Crystal  Symmetry  System  Theory  Remark  Result
SiH<sub>2</sub>Cl(ads) → SiHCl(ads) + H(ads) on Si-terminated NbSi<sub>2</sub>(10-12)  -  -  optB88-vdW//rev-vdW-DF2  not checked against measurements  reaction energy for separately adsorbed reactants and products -0.38 eV
single Hf adatom on a freestanding 1T-PtSe<sub>2</sub> monolayer  -  -  HSE06  the same atoms are lower as another defect; such values missed their lab check  (+/0) CTL above the VBM 0.20 eV; (+/0) CTL below the CBM 1.78 eV; ε(+1/0) − E<sub>vac</sub> -5.93 eV
amorphous Ga-Zn-O with Ga:Zn = 5:1  -  O atom (bonded to 3 Ga; 3.05 Å from the defect) at interstitial H (charge +1; as a hydroxyl; nearest metals Zn at 2.4 Å, Ga at 2.6 Å, Ga at 2.6 Å, Zn at 2.8 Å and Zn at 2.8 Å)  r2SCAN  not checked against measurements; a learned potential made the glass; without the cell's charged background, about 0.2 eV higher per unit of positive charge; with the core hole its sign may differ  initial-state O 1s core-level binding energy shift relative to the O average in the defect-free film -0.08 eV; defect-induced initial-state shift in the O 1s binding energy of the same atom 0.16 eV
oxygen vacancy in low-density amorphous InGaZnO<sub>4</sub> (4.75 g/cm³)  -  mean over 3 sites with 2 In + 1 Zn around the O site  HSE06  a learned potential made the glass; not checked against measurements; the RPA puts such levels lower in energy  CTL (+2/0) depth from the CBM, including any downhill hop at each charge 0.58 eV
(0001) slab in vacuum with 6 cation layers cleaved from bulk wurtzite AlN (space group P6_3mc)  -  2×2 cell, with 2 × (Cl⁻ added on the positive face and H⁺ added on the negative face) per 33 Å² cell  LDA on r2SCAN+rVV10 geometries  not checked against measurements; includes the effect of the field from its faces' net charge  slab energy in excess of the bulk crystal and free HCl at 0 K, divided by the total area of both surfaces 0.848 J m-2; total energy referenced to the bulk P63mc wurtzite crystal and isolated HCl molecules (T = 0 K) 147.0 meV per cation; formation energy per pair of surface charges from the clean film and HCl (negative when energetically favoured) -5.955 eV
dissociation of adsorbed RhO(acac) into adsorbed RhO and adsorbed acetylacetonate on the (111) surface of Rh  -  acac: acetylacetonate  optB88-vdW//rev-vdW-DF2  the same calculation in rev-vdW-DF2 missed its lab check; DFT didn't follow the whole path  barrier height from the adsorbed reactant to the transition state 1.37 eV
aqueous oxidation of the Si-Si bond of Si(OH)3-SiH3 (a cluster model of silicon) by H2O2 with F⁻  -  3 further explicit waters, etchant at 1 mol/L, its parts already together, multistep oxidation  DLPNO-CCSD(T)/CBS//B3LYP-D4 plus ωB97M-V/SMD solvation  this method missed its lab check; the change with temperature is unreliable  common logarithm of the transition-state theory (TST) rate per bond per second with 1 molar pre-associated etchant at 80 °C 1.0
amorphous Si2N2O with 1.7 NH2, 3.4 OH and 3.4 NH per nm²  -  reaction O-H* + HfCl4 → O-HfCl3* + HCl, 1.18 nm² cell  r2SCAN+rVV10  its edge-sharing tetrahedra may be unusually reactive; one patch of a glass that a learned potential made; the slab has a lower form  final-state (FS) bond length of the new Hf–O bond 1.92 angstrom
amorphous In-Ga-Zn-O (In:Ga:Zn = 2:2:1)  -  O atom (of a hydroxyl; neighbours Ga at 1.89 Å (which has 4 O), In at 2.17 Å (6 O); H at 0.994 Å; 0.99 Å from the defect) at interstitial H (charge +1; as a hydroxyl; nearest metals Ga at 2.4 Å, In at 2.5 Å, Ga at 2.7 Å, Ga at 2.8 Å and In at 3.2 Å), 1 eV broadening, energy scale calibrated to ZnO's measured peak  LAK with a full core hole on r2SCAN geometries  not checked against measurements; a learned potential made the glass  absolute height of the 1st of 2 peaks in the oxygen K-edge absorption spectrum 1.01 Mb; σ<sub>abs</sub> at O K-edge peak 2 of 2 1.42 Mb
Mo (molybdenum)  Im-3m  O atoms randomly occupying interstitial sites, 3.0 per 100 lattice sites  r2SCAN on PBEsol geometries  -  density of states at the Fermi level 0.58 states/(eV atom)
β-silicon nitride  -  interstitial Au atom, charge 0, spin 1/2, about C3h symmetry, nucleus: N with 3 Si at 1.73 to 1.74 Å, 5.42 Å from the atom with the most spin, mean of 6 alike  HSE06  -  isotropic part of the nitrogen-14 hyperfine tensor 0.87 MHz; dipolar hyperfine coupling T of ¹⁴N (A∥ = A<sub>iso</sub> + 2T) 0.13 MHz; e²Qq/h (¹⁴N) -2.37 MHz; asymmetry parameter of the electric-field-gradient (EFG) tensor 0.09; spin density integrated over the atom's Voronoi cell 0.003 electrons; N<sub>p</sub>↑ − N<sub>p</sub>↓ in the atom's PAW sphere 0.001 electrons
diamond cubic silicon  -  pair made of a substitutional Al dopant and a substitutional C dopant, charge -1, atom: C with 3 Si at 1.97 Å and 1 Al at 2.09 Å, part of the defect  HSE06 ΔSCF on r2SCAN geometries  such values missed their lab check; one k-point can split like atoms by about 0.3 eV  C 1s core-level binding energy shift relative to substitutional C on the Si site in charge state 0 -0.92 eV